HSEsol predicts that the (010) surface of Sc3In2Se6 (C2/m) (5.8 Å film) (remark: doubtful: it includes the strain energy of another functional's geometry) has a surface energy of 0.93 J/m2.